Calculations on ordered Mg₀.₅Cd₀.₅InCl₃ (P4mm) with r²SCAN+rVV10 yield an average volume of magnesium atoms by Bader partitioning of 5.4 Å³, an average volume of cadmium atoms by Bader partitioning of 14.8 Å³, an average volume of indium atoms by Bader partitioning of 31.6 Å³ and an average volume of chlorine atoms by Bader partitioning of 29.2 Å³. Calculations on Ca₂RuOsO₆ (P2₁/m) with r²SCAN yield an enthalpy of formation of -2.0 eV/atom. Calculations on Ni₃Mn₂Sb(PO₄)₆ (P1) with HSE06 yield a maximum absolute local magnetic moment on Mn (atomic-sphere integration) of 3.54 μ_B, a maximum absolute local magnetic moment on Ni (atomic-sphere integration) of 1.72 μ_B and a maximum absolute local magnetic moment on O (atomic-sphere integration) of 0.11 μ_B. Calculations on ordered Rb₁.₅Li₀.₅NpS₃ (C2/m) with r²SCAN+rVV10 yield an abs(m_spin) on Np (SOC) of 2.78 μ_B. Calculations on β-hafnium tetrafluoride with r²SCAN yield an energy above the hull (EAH) of 6 meV/atom, a cohesive energy (E_coh) of 6.05 eV/atom, a mass density of 7.02 g/cm3 and a formation energy E_f calculated with spin–orbit coupling (SOC) of -4.065 eV/atom. Experiment gives it a cohesive energy of 5.97 eV per atom (heats of formation), a density of 7.1 g/cm³ (monoclinic, 298 K) and a formation enthalpy of -461.4 kcal/mol (monoclinic, 298 K). With r²SCAN, we obtain for LaIr₃ (R-3m) (remark: metallic, and in good metals electrons carry most of the heat) a B/G ratio of 4.40, a longitudinal sound velocity of 4.01 km/s, a shear wave velocity of 1.67 km/s, an average elastic wave velocity vm of 1.89 km/s, a ΘD of 213 K and a minimum lattice contribution to the thermal conductivity of 0.58 W m-1 K-1. Calculations on Au₂Si (Pna2₁) with r²SCAN yield an average Au Bader charge of -0.47 e and an average Si Bader charge of 0.94 e. With r²SCAN shifted to the HSE06 gap, we obtain for NdYCu₂O₄ (P-3m1) a refractive index in the long-wavelength limit of 2.06, a high-frequency dielectric constant of 4.24, a refractive index at 589 nm of 2.15, a zero-frequency electronic birefringence Δn(0) of 0.133, an optical birefringence at 589 nm of 0.171 and an Abbe value of 16. With r²SCAN, we obtain for ZrFeP (P4/nmm) an enthalpy of formation of -1.0 eV/atom. Calculations on ordered W₀.₂Mo₀.₈ (C2/m) with r²SCAN yield a DOS at EF with SOC of 0.51 per eV per atom. Calculations on Ca2BeGe2O7 (P-421m) with r²SCAN yield an electron density-of-states effective mass of 0.47 m_0, a conduction band effective density of states Nc at 300 K of 8e+18 cm^-3, an energy difference between the first and second conduction bands of 1.96 eV, a mh* of 4.3 m_0, a mdh* of 13 m_0 and an effective density of states at the valence band edge at 300 K of 1.2e+21 cm^-3. With r²SCAN, we obtain for iridium-193 Mössbauer spectra of La₄IrGa₃ (Pmm2) an Ir Mössbauer isomer shift with respect to iridium metal of 1.68 mm/s. With HSE06, we obtain for KBCF₆ (P2₁/c) a computed direct band gap of 9.23 eV and a computed E_gap with SO coupling of 9.19 eV. Calculations on PbTm₂Se₄ (Pnma) with r²SCAN+rVV10 yield an effective mass of electrons of 1.40 m_0. Calculations on Ba₈In₂Bi (C2/m) with r²SCAN yield a computed VBM–CBM gap of 0.0 eV. With r²SCAN, we obtain for La₃ScIn₁₂ (P4/mmm) a Vzz(Sc) of -1.43 ×10²¹ V/m², an asymmetry parameter of the electric field gradient at Sc of 0.00, a Sc quadrupolar coupling magnitude of 7.60 MHz and a max. NQR freq. (Sc) of 1.63 MHz. Calculations on Ca₃RhPd₂ (Cmmm) with r²SCAN yield a reflectance at a wavelength of 450 nm of 52 %, a reflectance at a wavelength of 550 nm of 63 %, a reflectance at a wavelength of 633 nm of 68 % and a reflectance at a wavelength of 650 nm of 69 %. Calculations on PdPt₅B₃ (C2/m) with r²SCAN yield an average interband contribution to Im(ε) in the 800–2500 nm range of 12. With r²SCAN+rVV10 shifted to the HSE06 gap, we obtain for hexabromodisilane (C2/m) a direct absorption onset at α = 1 μm⁻¹ of 5.20 eV, a computed offset of the absorption onset above the band gap of 0.06 eV, a direct absorption onset at α = 10 μm⁻¹ of 5.32 eV, a direct optical absorption coefficient α at λ = 589 nm of 0.00 per μm and a photovoltaic efficiency limit of a 0.5 μm film from direct optical transitions of 0.0 %. With r²SCAN, we obtain for YZrAs (I4/mmm) a net spin moment of 0.1 μB per atom. With r²SCAN, we obtain for NbFeCoZn (F-43m) a minimum Fe–Zn interatomic distance of 2.58 Å, a minimum Nb–Co interatomic distance of 2.58 Å and a minimum Nb–Fe interatomic distance of 2.58 Å. Calculations on ScZr₂N₂ (Immm) with r²SCAN yield a λ_dip (reflectance) of 600 nm and a minimum reflectance of the dip of 38 %. Calculations on YFe₄Ga (F-43m) with r²SCAN yield a net spin moment of 1.6 μB per atom. Calculations on Lu2OsAg (Fm-3m) with r²SCAN yield a real part ε1 of the complex permittivity for 633 nm light of -4.2 and an imaginary relative permittivity (2nk) at 633 nm of 13.